clean surface of InGaZnO$_4$ in the amorphous phase, surface Zn atom (bonded to 3 O, and to F of the adsorbate; 1.6 Å below the adsorbate-free surface's top heavy atom; one of 2 alike) beside reacted ClF3 (split into ClF2 (on In and O) and F (on Zn)), surface coverage 0.86 nm⁻² | r²SCAN on r²SCAN+rVV10 geometries (remark: one small patch, and a learned potential made the glass; other products may be lower) | Bader charge of Zn (ground state): 1.34 e | Bader charge of Zn (with the core hole, counting its charge): 1.94 e | range of the initial-state Zn 2p3/2 shifts over the like atoms (highest less lowest): 0.06 eV
wurtzite ZnO [P6$_3$mc], Sn$_{\mathrm{Zn}}$-Ga$_{\mathrm{Zn}}$ complex, charge state +1 | r²SCAN | Bader charge of Zn (one atom 3.8 Å from the defect's centre): 1.30 e | Bader charge of Zn (mean over 3 atoms 4.3 Å from the defect's centre): 1.27 e | Bader charge of Zn (one atom 4.4 Å from the defect's centre): 1.27 e | Bader charge of Zn (mean over 2 atoms 4.6 Å from the defect's centre): 1.27 e